{"formula": "Hf3TaRh4", "sg": "Cm", "xc": "DFT-PBEsol", "mean distance from Ta to its 12 nearest neighbours [Å]": 2.954, "mean distance from Hf to its 12 nearest neighbours [Å]": 2.963}